Bi3Sb3S4Te5 in P1, sheet, 2 layers / DFT-LDA (remark: doubtful) / ionisation energy 4.94 eV
N<sub>2</sub>S<sub>3</sub>Cl<sub>2</sub> in P2<sub>1</sub>, monoclinic, 2D sheet, 1L nanosheet / DFT-LDA (remark: doubtful) / ionisation energy 6.23 eV
CoPbO6At in P312, (11-20) surface, 7.8 Å film / DFT (r2SCAN) / ionisation energy 6.24 eV
Ag3PSe4 in Pmn21, (100) surface, 11.8 Å film / DFT-LDA / ionisation energy 5.39 eV
Bi<sub>2</sub>Ba<sub>4</sub>O in I4mm, tetragonal, (100) face, film thickness 5.2 Å / DFT (r2SCAN) / ionisation energy 2.26 eV
LiCl, (110)-oriented film, approximately 12 Å thick, with Na on the outermost Li sites / N12-SX / ionisation energy 5.89 eV
In<sub>4</sub>Se<sub>3</sub>S, Sb<sub>Se</sub> center (site 3 of 3) in a sheet, sublattice concentration 1/12 / DFT (PBEsol) (remark: doubtful) / ionisation energy 5.76 eV
SnGeSeTe in R3m, rhombohedral, (010) face, film thickness 10.4 Å / DFT (PBEsol) / ionisation energy 4.51 eV
In<sub>2</sub>AlSe<sub>3</sub> in P1, triclinic, 2D sheet, 2 monolayers / rev-vdW-DF2 / ionisation energy 5.85 eV
Bi2SSe2 in Pnma, (001) surface, 11.5 Å film / MS0 / ionisation energy 5.63 eV
Rb2HfCl6, (10-11) film, about 12 Å thick ({111} on the underlying cubic axes), with Tl for the outermost Rb / hybrid DFT (HSE06) / ionisation energy 8.22 eV
Al<sub>2</sub>YbSi<sub>2</sub> in P-3m1, trigonal, (11-20) face, film thickness 8.3 Å / hybrid DFT (HSE06) / ionisation energy 3.92 eV
Sc<sub>4</sub>GeO<sub>8</sub> in C2/m, monoclinic, (100) face, film thickness 15.1 Å / DFT (r2SCAN) / ionisation energy 8.18 eV
MoMgO<sub>4</sub> in C2/c, monoclinic, 2D sheet, 2 monolayers / HSE06+D3 / ionisation energy 9.19 eV
HCdOF in Pmn2<sub>1</sub>, orthorhombic, (100) face, film thickness 12.1 Å / HSE12s / ionisation energy 7.66 eV
Cd<sub>2</sub>MgS<sub>2</sub>Se in Imm2, orthorhombic, (100) face, film thickness 6.2 Å / PBEsol+D3 / ionisation energy 5.98 eV
Cd<sub>2</sub>MgSSe<sub>2</sub> in Cmc2<sub>1</sub>, orthorhombic, (100) face, film thickness 12.6 Å / HSE03 / ionisation energy 6.68 eV
Ga<sub>4</sub>NP<sub>2</sub>As in P3m1, trigonal, (11-20) face, film thickness 7.4 Å / DFT-LDA / ionisation energy 5.34 eV
Zn<sub>2</sub>SeTe in Cm, monoclinic, (010) face, film thickness 6.2 Å / DFT (r2SCAN) / ionisation energy 5.68 eV
IrCeSb in Pnma, orthorhombic, (010) face, film thickness 6.8 Å / DFT (r2SCAN) / ionisation energy 3.57 eV
ZrHf<sub>4</sub>S<sub>10</sub> in C2/m, monoclinic, 2D sheet, 2 monolayers / HSE06+D3 / ionisation energy 7.00 eV
MnTeMoO<sub>6</sub> in P2<sub>1</sub>2<sub>1</sub>2, orthorhombic, 2D sheet, 2 monolayers / rVV10 (remark: not the ground state) / ionisation energy 6.05 eV
CdAg<sub>2</sub>P<sub>2</sub>S<sub>6</sub> in C2/c, monoclinic, 2D sheet, 1L nanosheet / HLE17 / ionisation energy 7.65 eV
Ga<sub>2</sub>InSb<sub>3</sub> in Cmc2<sub>1</sub>, orthorhombic, (110) face, film thickness 8.6 Å / DFT-LDA / ionisation energy 4.84 eV
Ti2N2O in Cmc21, (010) surface, 9.0 Å film / N12-SX / ionisation energy 5.42 eV
Mg<sub>2</sub>SrO<sub>3</sub> in Immm, orthorhombic, (100) face, film thickness 6.7 Å / DFT (r2SCAN) / ionisation energy 4.62 eV
NbAl<sub>2</sub>KO<sub>6</sub> in C2/c, monoclinic, (001) face, film thickness 11.3 Å / hybrid DFT (HSE06) / ionisation energy 6.78 eV
MoCaO<sub>4</sub> in I4<sub>1</sub>/amd, tetragonal, (110) face, film thickness 7.8 Å / MS1 / ionisation energy 7.75 eV
WSSe in Pnma, orthorhombic, 2D sheet, 3 monolayers / r2SCAN+D3(BJ) / ionisation energy 5.17 eV
TiCsSeS<sub>2</sub> in P-1, triclinic, (100) face, film thickness 10.8 Å / HSEsol+SOC / ionisation energy 5.50 eV
Ca2PbSnO6, (010) film, about 12 Å thick (on the ordered crystal's own axes), with Se for the outermost O / rMS-RPBEl / ionisation energy 6.34 eV
Ag2HgBr4 in I-42m, (101) surface, 5.4 Å film / DFT-LDA / ionisation energy 6.60 eV